Calculated properties

Compound; Space group; Case; Method; Remark; Result
InBNSb; #160; -; PBEsol; without LO-TO splitting; top zone-centre optical mode 891 cm^-1
tungsten indium boride WIn2B2; #44; -; PBEsol; -; "mass density 9.381 g/cm^3; mean NN distance 2.105 angstrom; a 3.275 angstrom; lattice parameter b 8.634 angstrom; lattice parameter c 5.448 angstrom; mean distance d_avg of the 7 nearest atoms from the In site 2.782 angstrom"
Ga3B2N5; #119; shear strain of +3% between the [001] and [110] directions; r2SCAN; -; calculated smallest direct gap 3.337 eV
yttrium scandium nickel antimonide Y3ScNi4Sb4; #215; -; MACE-MPA-0 (machine-learned potential); -; "Voigt–Reuss–Hill shear modulus 57.17 GPa; VRH Young's modulus 143.7 GPa; single-crystal elastic constant C11 184.2 GPa; single-crystal elastic constant C12 55.70 GPa; single-crystal elastic constant C44 52.88 GPa; polycrystalline Poisson's ratio ν (Hill average) 0.257"